r2SCAN predicts that Pd5Au3 (C222) has a formation energy of -0.08 eV atom⁻¹. r2SCAN predicts that Sr5Ti5O13 (P-1) has a formation energy of -3.23 eV atom⁻¹. r²SCAN+U gives Bi<sub>4</sub>Zn<sub>3</sub>Ni<sub>3</sub>O<sub>16</sub> (P2<sub>1</sub>/c) a formation energy of -1.14 eV atom⁻¹. r2SCAN predicts that RhSn<sub>2</sub> (I4/mcm) has a formation energy of -0.35 eV atom⁻¹. r²SCAN+rVV10 predicts that P<sub>4</sub>S<sub>3</sub> (Pnma) has a formation energy of -0.15 eV atom⁻¹. Measurements on P4S3 (A) find a formation enthalpy of -53.5 kcal/mol (298 K). r²SCAN+rVV10 predicts that InSbSe<sub>2</sub> (R-3m) has a formation energy of -0.32 eV atom⁻¹. r2SCAN gives NbVC (P3m1) a formation energy of -0.51 eV atom⁻¹. r2SCAN gives MgZr<sub>3</sub>Pd<sub>12</sub> (P4/mmm) a formation energy of -0.78 eV atom⁻¹. r²SCAN+rVV10 predicts that GeSiTe3 (C2/m) has a formation energy of 0.00 eV atom⁻¹. r2SCAN predicts that NdGaSb2 (I-42d) has a formation energy of -0.77 eV atom⁻¹. HSE06 gives pyrite-type MgSe<sub>2</sub> (Pa-3) a formation energy of -0.96 eV atom⁻¹. HSE06+D3 predicts that chalcopyrite LiAlTe<sub>2</sub> has a formation energy of -0.80 eV atom⁻¹. HSE06 predicts that ScTe<sub>5</sub> (Cmcm) has a formation energy of -0.55 eV atom⁻¹. r²SCAN+rVV10 gives In2Se5 (C2/m) a formation energy of -0.43 eV atom⁻¹. r2SCAN predicts that PbMg<sub>2</sub>GeN<sub>4</sub> (Pmn2<sub>1</sub>) has a formation energy of -0.37 eV atom⁻¹. r²SCAN+rVV10 gives CaPtO3 (Cmcm) a formation energy of -1.85 eV atom⁻¹.